Simulation summary

formula; symmetry; method; reflectance (450 nm) [%]; reflectance (550 nm) [%]; reflectance (633 nm) [%]; reflectance (650 nm) [%]
MgRhPt2B; P4/mmm, tetragonal; DFT-r2SCAN; 61; 62; 59; 59
Mn3Ga; P4mm; DFT-r2SCAN; 52; 57; 56; 56
WPd6Cu; P4/mmm; DFT-r2SCAN; 67; 70; 70; 69
ordered HfGa0.5Al2.5; Pbam, orthorhombic; DFT-r2SCAN; 50; 45; 50; 53
ScRh2Si2; I4/mmm, tetragonal; DFT-r2SCAN; 40; 57; 57; 57
TiFe4Au; F-43m, cubic; DFT-r2SCAN; 55; 59; 61; 62
Mo2Pd5Pt5; C2/m, monoclinic; DFT-r2SCAN; 70; 71; 71; 71
ScCu3Si2; Immm, orthorhombic; DFT-r2SCAN; 55; 51; 54; 54
Ag3In; I4/mmm; DFT-r2SCAN; 70; 78; 82; 83
monoclinic Mg4Zn7; -; DFT-r2SCAN; 80; 79; 78; 78
Au2Bi3; C2/c, monoclinic; r2SCAN+rVV10; 69; 74; 77; 77
Nb3Mo4; I4/mmm, tetragonal; DFT-r2SCAN; 59; 58; 61; 61